- NbNi4 (I4/m): DFT-PBE V/N 12.1 Å3/atom
- Ni2Ho2LiB6 (Cmmm, No. 65): DFT-r2SCAN V/N 10.6 Å3/atom